r²SCAN gives EuTi2Ir2 (I4/mmm) (on the lattice of CaTi2Ir2) a lowest optical-branch frequency at the BZ center (negative for an imaginary mode) of 92.79 cm^-1.

PBEsol gives zinc-blende ZnSe (F-43m) (+1% biaxial strain in the (110) plane) a lowest optical-branch frequency at the BZ center (negative for an imaginary mode) of 202.7 cm^-1, a mean phonon thermal conductivity κ_ph at a temperature of 300 K of 18.29 W/m·K and a direction-averaged lattice contribution to the thermal conductivity at 300 K with every element isotopically pure of 19.24 W/m·K. Experimentally, unstrained ZnSe (cubic, F-43m) has a thermal conductivity of 18 W/(m K) (single crystal).

r²SCAN gives Ga₂LiRbS₄ (I4̄, no. 82) a lowest optical-branch frequency at the BZ center (negative for an imaginary mode) of 63.69 cm^-1.

HSE06 predicts that AuPd₂Zr (I4/mmm, no. 139) (at 10 GPa) has a lowest optical-branch frequency at the BZ center (negative for an imaginary mode) of 135.6 cm^-1.